DFT results

Compound, Space group, System, Theory, Remark, Result
interstitial H in amorphous InGaZnO4, -, -, DFT-r2SCAN, "a learned potential made the glass; not checked against measurements; the RPA puts such levels lower in energy; some of its traps are shallow in r2SCAN, and may ionise in a larger cell", "standard deviation over samples of the transition level (+1/-1, between each charge's most stable site) 0.16 eV"
monoclinic HfO2(-111) hydroxylated to 2.3 bridged and 2.3 terminal OH groups/nm², -, "Hf atom (in C10H10ClHf; bonded to 10 C and Cl, and to O of the surface) of the adsorbed product of the step O-H* + HfCp2Cl2 → O-Hf(C5H5)2Cl* + HCl, adsorbed at an areal density of 0.76/nm²", PBEsol ΔSCF on r2SCAN+rVV10 geometries, not checked against measurements; the product may have lower forms; less sure for a transition metal in a compound, core-level Hf 4f7/2 binding-energy shift (relative to Hf bonded to 2 Cl and 10 C in gaseous HfCp2Cl2) -0.82 eV
Ru(0001) (clean surface), -, "C atom (bonded to 3 C and Ru; one of 2 alike) of intact adsorbed tricarbonyl(2,3-dimethylbutadiene)ruthenium, adsorbed at an areal density of 0.99/nm²", r2SCAN ΔSCF on r2SCAN+rVV10 geometries, "its lab check passed, but had no case like this; at best metastable, as a reacted form is lower; a charge-transfer final state, so the main line may lie higher", "core-level C 1s binding energy (from the Fermi level, calibrated to one measured line) 284.80 eV"
"free-standing ZrO2 slab (parent phase: polar orthorhombic Pca21, orientation: (011), cation layers: 8)", -, "polar axis along c, 4 H2O adsorbed on each surface per 38 Å² cell", r2SCAN+rVV10, not checked against measurements; some molecules are loosely bound and turn easily; sensitive to the arrangement of H, vacuum level at the polarization's positive face minus that at its negative face -0.87 eV
amorphous SiO2 with 4.1 OH/nm², -, "band of the Si-O stretch of O bonded to Hf and Si (mixed with the bend of OH bonded to Hf and Si; motion of the slab's own bonds; the lower in wavenumber of 2 such; one mode per cell) at the reacting site before the step O-H* + (O)2HfCl2* → (O)3HfCl* + HCl (earlier: HfCl4 binds at O-H and loses Cl as HCl, then the grafted group loses Cl as HCl to another O-H), 1.5 nm² surface cell", r2SCAN+rVV10, "such values missed their lab check in r2SCAN+rVV10; one small patch, and a learned potential made the glass", harmonic wavenumber 1016 cm-1
gaseous As(OMe), -, name: methoxoarsenic, binary-encounter-Bethe (BEB) theory on Hartree-Fock orbitals with an ωB97M-V threshold, not checked against measurements, "electron-impact ionization rate coefficient (Maxwellian electrons, kT = 2 eV) 3.9e-16 m³/s; electron-impact ionization rate coefficient (Maxwellian electrons, kT = 3 eV) 2.4e-15 m³/s; electron-impact ionization rate coefficient (Maxwellian electrons, kT = 5 eV) 1.3e-14 m³/s; electron-impact ionization rate coefficient (Maxwellian electrons, kT = 10 eV) 6e-14 m³/s"
"OH neutral loss (SnF2(OH)⁻ → SnF2⁻, gas phase)", -, -, ωB97M-V//ωB97X-D3(BJ), not checked against measurements, dissociation energy at 0 K 4.25 eV
"gas-phase dissociative ionization e⁻ + Ru(C6H6)(C4H6) → Ru(C6H6) + 1,3-C4H6⁺ + 2 e⁻", -, ligand: butadiene, B2GP-PLYP-D3(BJ)//ωB97X-D3(BJ), not checked against measurements, thermochemical threshold energy at 0 K 12.71 eV
gaseous SbCl2(OMe), -, name: dichloro(methoxo)antimony, binary-encounter-Bethe (BEB) theory on Hartree-Fock orbitals with an ωB97M-V threshold, not checked against measurements, "electron-impact ionization rate coefficient (Maxwellian electrons, kT = 2 eV) 2.2e-16 m³/s; electron-impact ionization rate coefficient (Maxwellian electrons, kT = 3 eV) 2.2e-15 m³/s; electron-impact ionization rate coefficient (Maxwellian electrons, kT = 5 eV) 1.6e-14 m³/s; electron-impact ionization rate coefficient (Maxwellian electrons, kT = 10 eV) 9.2e-14 m³/s"
Cl at the Σ5 [001] symmetric tilt grain boundary with (210) boundary plane in fcc Cu, -, "taking the place of copper atoms, 3.5 solute atoms per square nanometre", LAK + Landauer transport, the same calculation in r2SCAN missed its lab check on pure metals' clean boundaries; the solute changed the boundary's structure; may not be converged, specific resistance added to the clean boundary's 0.663 fΩ m²; specific resistance 0.808 fΩ m²; mean electron reflection probability 48.3 %; Landauer conductance per area 0.5972 ×10¹⁵ S/m²
"CO/Si0.5Ge0.5(100) adsorption system, clean p(2×2) substrate with buckled dimers", -, associative (non-dissociative) adsorption at 0.82 nm⁻², r2SCAN+rVV10, one random arrangement of the alloy, deformation energy of the surface 0.15 eV; deformation energy of the adsorbate 0.01 eV; interaction energy of the deformed adsorbate and surface -1.29 eV; nonlocal dispersion term of the adsorption energy -0.11 eV; zero-point energy change on adsorption 0.07 eV; highest harmonic wavenumber of the adsorbate 2070 cm-1
NbReSi, "Ima2, orthorhombic", "geometry optimized at the r²SCAN level, axis convention c < a < b", LAK, -, ballistic conductance per area (across the (111) plane) 0.187 ×10¹⁵ S/m²
reaction Cu(acac)2* → Cu(CH3C(O)CHC(CH2)O)(acac)* + H* on Al-terminated θ-CuAl2(001) precovered with 3.8 CH3 per nm², -, "1.83 nm² cell, acac: acetylacetonate", rev-vdW-DF2, this method missed its lab check on clean surfaces' barriers; the surface itself rearranges; the search may have missed a lower arrangement of the layer; the clean surface's value is doubtful, "energy of the transition state less that on the clean surface, both relative to the gas -0.04 eV"
gas-phase reaction Ir(MeCp)(C4H6) → Ir(C4H6) + MeCp, -, C4H6: butadiene, a collision-limit estimate on r2SCAN-D4//PBE0-D3(BJ), not checked against measurements, log10 of an upper bound on the high-pressure rate constant in s⁻¹ (200 °C) -32.9; log10 of an upper bound on the high-pressure rate constant in s⁻¹ (300 °C) -23.4; log10 of an upper bound on the high-pressure rate constant in s⁻¹ (400 °C) -16.8
bare Mo(110) slab, -, "reaction SiH2(NEt2)2 → SiH(NEt2)2* + H* (SiH2(NEt2)2 = bis(diethylamino)silane) at a full inhibitor layer of (dimethylamino)trimethylsilane (bound by SiMe3(NMe2) → SiC5H14N* + ½ H2; 2.0 per nm²), less one molecule per cell,, surface cell area 1.54 nm²", r2SCAN+rVV10, -, Bader charge of the reacting Mo atom at the transition state 0.12 e; Bader charge of the reacting Si atom at the transition state 1.85 e; Bader charge of the reacting H atom at the transition state -0.42 e
gaseous MoFCl3⁻, -, "quartet, anion of: trichlorofluoromolybdenum", ωB97X-D3(BJ), -, Hirshfeld charge on the Mo atom 0.48 e; Hirshfeld charge on the F atom -0.32 e; least positive Hirshfeld charge on one Cl atom -0.41 e; most positive Hirshfeld charge on one Cl atom -0.33 e; Hirshfeld spin population on the Mo atom 2.52; Hirshfeld spin population on the F atom 0.10
polar orthorhombic HfO2 (space group Pca2_1) with 6.25% of the cations replaced by Y and 6.25% by Ta, -, "zero pressure, one Hf28Y2Ta2O64 SQS", DFT-PBEsol, not checked against measurements, lattice constant a 5.235 Å; lattice constant b 5.029 Å; lattice constant c 5.053 Å
oxygen vacancy in amorphous indium–gallium–zinc oxide (In:Ga:Zn atomic ratio 3:1:2), -, -, DFT-r2SCAN, "a learned potential made the glass; not checked against measurements; the RPA puts such levels lower in energy; some of its traps are shallow in r2SCAN, and may ionise in a larger cell", "standard deviation over samples of the transition level (+2/0, between each charge's most stable site) 0.18 eV"
aqueous oxidation of the Si-Si bond of SiH2(OH)-Si(SiH3)2GeH3 (a cluster model of SiGe) by HO2⁻, -, "3 extra explicit H2O, [etchant] = 1 M, multistep oxidation pathway", ωB97M-V/SMD//B3LYP-D4, this method missed its lab check, "electronic energy of the reactant complex relative to the separated reactants -71.9 kJ/mol; electronic energy of the first transition state relative to the separated reactants (Si-O forms) -50.1 kJ/mol; electronic energy of the intermediate relative to the separated reactants (adduct) -75.0 kJ/mol; electronic energy of the second transition state relative to the separated reactants (Si-O forms, Si-Si breaks, O-O breaks and H transfer) -56.2 kJ/mol; electronic energy of the product complex relative to the separated reactants -573.1 kJ/mol"
B-Nb2O5, C2/c, interstitial Si, DFT-r2SCAN, a lower state may be missing, unpaired electrons (charge +4) 0.0; unpaired electrons (charge +3) 1
an isolated pair of neutral S and Zn atoms, -, "lowest electronic state found, relative to the separate atoms", scalar-relativistic LDA, not checked against measurements, interaction energy (1.1 Å apart) 38.72 eV; interaction energy (1.2 Å apart) 23.99 eV; interaction energy (1.3 Å apart) 14.21 eV; interaction energy (1.4 Å apart) 7.718 eV; interaction energy (1.5 Å apart) 3.479 eV; interaction energy (1.6 Å apart) 0.794 eV
h-BN, P63/mmc, Ba on B's site, r2SCAN+rVV10 with HSE06 band edges + a polaron self-interaction correction, the host's gap may be too narrow; this method missed its lab check, transition level above valence band (0/-1) 2.71 eV; transition level below conduction band (0/-1) 2.80 eV
ion-pair production in the gas phase (e + WH2Cl2 → WH2Cl⁺ + Cl⁻ + e), -, -, ωB97M-V//ωB97X-D3(BJ), not checked against measurements, thermochemical threshold energy at 0 K 9.31 eV
the gas-phase reaction AlCl2(OtBu) → AlCl2 + OtBu, -, -, ωB97M-V//PBE0-D3(BJ), not checked against measurements, bond dissociation enthalpy at 298 K 482.9 kJ/mol; Gibbs energy of reaction at 298 K and 1 bar 429 kJ/mol; Gibbs energy of reaction at 500 K and 1 bar 389 kJ/mol; Gibbs energy of reaction at 700 K and 1 bar 350 kJ/mol